Compound	Symmetry	Case	expt.	Functional	Remark	Result
SrPbTi2O6	Pmm2	N_O (site 2 of 4), 8.33% N substitution	-	WC	-	net spin magnetisation per cell 1 μB; largest local spin magnetic moment μ_spin 0.219 μB
FeCo2	-	(001) slab, ~8 Å thick ({0001} of the parent hexagonal lattice), outermost Fe replaced by Mn	-	optB88-vdW	-	density of states within about 0.2 eV of the Fermi energy 1.156 states/eV per atom; electron spin polarization in an energy window around E_F -34.73 %; largest local spin magnetic moment μ_spin 3.269 μB
CdInAlO4	R3m	neutral In vacancy, 28-atom cell	-	DFT (LDA)	-	net spin magnetisation per cell 2.999 μB; largest local spin magnetic moment μ_spin 0.357 μB
MgZnO2	P3m1	Mg_Zn×, 36-atom host supercell, chemical potentials taken from the elemental phases	-	PET-OMat-S (machine-learned potential)	-	formation enthalpy -2.37 eV
fluorite-type SrCl2	Fm-3m	Lu substituting for Sr, 1 in 16	-	DFT-PBE	-	largest local spin magnetic moment μ_spin 0.629 μB
CsCl-type CsI(110) surface	-	d_slab = 6.6 Å	bulk CsI (Pm-3m): band gap = 6.2 eV	revPBE+D3	-	calculated min. direct gap 3.476 eV
GeSb2Se2Te2	R3m	sheet, 2 layers	-	HSEsol	doubtful: the step to a band edge, which was taken from another method's bands, may not hold here	E_vac − E_CBM 4.82 eV
Ag5PdSn2	Pmm2	-	-	DFT-r2SCAN	-	calculated band-gap energy 0.00 eV
Y2Sc2AlN5	R3m	Ba_Y (site 1 of 2), 1/6 substitution	-	DFT-PBEsol	-	average distance from the dopant site to its 6 nearest neighbors 2.951 Å; atomic volume change ΔΩ/Ω_0 9.050 %
HfZrSi2O8	I-4m2	H_i×, periodic cell with 36 atoms	-	DFT-PBEsol	doubtful: the moment doesn't fit the electron count, so bands are partly filled on this k-mesh	net spin magnetisation per cell 0.830 μB; largest local spin magnetic moment μ_spin 0.425 μB
CuSnO2	P4mm	two-dimensional crystal, 1L nanosheet	-	rev-vdW-DF2	-	cleavage energy E_cl 0.25 J/m2
TaNbN2	Pmc21	-	-	DFT-PBE	-	density of states within about 0.2 eV of the Fermi energy 0.295 states/eV per atom
PbSnS2(010) surface	Amm2	d_slab = 4.1 Å	-	DFT-r2SCAN	-	specific surface energy 0.21 J/m2
LaPd2AsP	I4mm	-	-	LAK	-	calculated band-gap energy 0.00 eV
PtNiGeSi	Pmn21	(100) surface, 5.3 Å film	-	SevenNet-l3i5 (machine-learned potential)	-	specific surface energy 1.22 J/m2
NaLiTaNbO6	R3	-	-	DFT-PBEsol	-	a 5.278 Å; c 14.86 Å
Au4Ag	-	(001) slab, ~7 Å thick ({110} of the parent cubic lattice), outermost Au replaced by Pt	-	DFT-PBE	-	E_vac − E_F 5.21 eV
PbSi3C3Sn	-	two-dimensional crystal	-	DFT-PBE	doubtful	density of states within about 0.4 eV of the Fermi energy 0.208 states/eV per atom
WOs2Al	Fm-3m	Ge_Al, 1/8 substitution	-	DFT-PBE	doubtful	density of states within about 0.4 eV of the Fermi energy 0.599 states/eV per atom
Ti3MoSi4	Pmmm	Mo_Ti× (site 3 of 3), -1.5% biaxial epitaxial strain on (010) (ordered-phase indexing), 32-atom simulation cell, elemental phases as reference	-	DFT-PBE	doubtful: it includes the strain energy of another functional's geometry	formation enthalpy 1.24 eV
CsLaAsCl	R3m	S_Cl, 1/7 substitution	-	DFT-PBEsol	doubtful	net spin magnetisation per cell 0.000 μB; largest local spin magnetic moment μ_spin 0.000 μB
Hf4Ni7Ge6	Im-3m	-	-	DFT-PBE	-	formation energy from the elements -0.57 eV per atom
In2TeSe	R3m	two-dimensional crystal, 1L nanosheet	-	PBEsol+D3(BJ)	doubtful	ionization potential 5.34 eV
Sn2AsBr	Pmn21	two-dimensional crystal, 1L nanosheet	-	rev-vdW-DF2	-	E_vac − E_CBM 4.75 eV
Si7C	P-43m	-	-	MACE-MPA-0 (machine-learned potential)	-	arithmetic mean of the Voigt and Reuss shear moduli 39.17 GPa; VRH-averaged elastic modulus E 101.2 GPa; ΔE_mix vs. Fd-3m C and Fd-3m Si 169.5 meV/atom; Poisson's ratio (Voigt–Reuss–Hill average) 0.293; empirical Vickers hardness estimate 5.914 GPa; isotropic aggregate V_P 7.312 km/s
K8Ag2Au2Bi3Sb	Cm	-	-	PET-OMat-S+D3(BJ) (machine-learned potential)	-	mean atomic volume 33.6 Å³/atom
Bi2Sb2SeTe5	-	Te_Bi× in a sheet, 20-atom host supercell, chemical potentials taken from the elemental phases	-	DFT-PBEsol	-	formation enthalpy 1.09 eV
Ge2SeS3	P1	-	-	MACE-MPA-0 (machine-learned potential)	doubtful: it relaxed to a cell whose proportions differ from the given one's by over 8%	incompressibility 11 GPa
Sr2TiRuO6	I4/m	F_O (6-fold site), 16.7% F substitution	-	DFT (LDA)	-	net spin magnetisation per cell 0.001 μB; largest local spin magnetic moment μ_spin 0.000 μB
Pd3B(001) surface	Pnma	d_slab = 7.2 Å	-	DFT-PBEsol	-	specific surface energy 1.66 J/m2
Ba2N(11-20) surface	R-3m	d_slab = 3.9 Å	-	DFT-r2SCAN	doubtful: it includes the strain energy of another functional's geometry	specific surface energy 0.21 J/m2
Hf3ZrO8	Amm2	V_O× (site 5 of 6), 24-atom host supercell, chemical potentials taken from the elemental phases	-	DFT-PBE	-	formation enthalpy 6.04 eV